DFT results

When Hf(cyclo[CCHCHCHCH])Cl3 adsorbed on Hf/N-terminated HfN(100) is calculated with rev-vdW-DF2, the shortest bond from adsorbate Hf to surface N is 2.13 Å, the shortest bond from adsorbate Hf to surface Hf is 3.02 Å, the shortest bond from adsorbate C to surface Hf is 2.37 Å, the shortest bond from adsorbate Cl to surface Hf is 2.60 Å, the Hf-C bond length within the adsorbate is 2.30 Å and the longest C-C bond length within the adsorbate is 1.46 Å.
We ran rev-vdW-DF2 on Hf(NMe2)4 adsorbed on bare cubic TaN(100), distorted (coverage 0.65 per nm², intact) (remark: the thin slab distorts; the surface is metastable, as it has a lower form) and found that its shortest bond from adsorbate Hf to surface N is 2.10 Å.